DFT results

the (010) GaAlTe3 surface (No. 9) (thickness t = 18.9 Å) was studied in LAK (remark: doubtful: it includes the strain energy of another functional's geometry), where its E_surf equals 0.4 J m-2. Within r²SCAN+rVV10, the (010) MgY3Pd2CuAl2 surface (No. 38) (thickness t = 12.3 Å) is found to have an E_surf of 1.7 J m-2. the (001) Ti3Nb2C4 surface (No. 12) (thickness t = 19.6 Å) was studied in HSE (remark: doubtful: it includes the strain energy of another functional's geometry), where its E_surf equals 2.6 J m-2. the (100) Ba2Au2Sn surface (No. 71) (thickness t = 7.1 Å) was studied in SevenNet-0 (machine-learned potential), where its E_surf equals 0.4 J m-2. The (100) surface of SnSi4C2Ge3 (Imm2) (3.5 Å film) was studied in GGA-PBEsol, where its E_surf equals 0.8 J m-2. Within DFT-LDA, the (100) SrIr2Si2 surface (No. 139) (thickness t = 16.4 Å) (remark: doubtful: it includes the strain energy of another functional's geometry) is found to have an E_surf of 1.9 J m-2. Within GGA-PBEsol, the (10-10) IrCo surface (No. 164) (thickness t = 4.6 Å) is found to have an E_surf of 2.7 J m-2. the (11-20) Ba2SnTe3 surface (No. 164) (thickness t = 9.5 Å) was studied in GGA-PBEsol, where its E_surf equals 0.4 J m-2. The (0001) surface of MgGa2 (P63/mmc) (13.6 Å film) was studied in r²SCAN+SOC, where its E_surf equals 1.5 J m-2. Within GGA-PBEsol, the (110) TiPdZnAl surface (No. 216) (thickness t = 10.9 Å) is found to have an E_surf of 1.5 J m-2. The (100) surface of Zr6PtPd (I4/mmm) (9.3 Å film) was studied in r²SCAN, where its E_surf equals 1.7 J m-2. the (10-11) VMo6 surface (No. 166) (thickness t = 7.5 Å) was studied in DFT-LDA (remark: doubtful: it includes the strain energy of another functional's geometry), where its E_surf equals 3.7 J m-2.